| Compound | Symmetry | Method | Crystallographic density D$_x$ [g cm⁻³] | ΔE vs. competing phases [meV per atom] | Cohesive energy [eV atom⁻¹] |
|---|---|---|---|---|---|
| ordered Mg$_{0.5}$Zn$_{0.5}$Te | P$\bar{4}$m2, tetragonal | r2SCAN+rVV10 | 4.66 | 20 | 2.87 |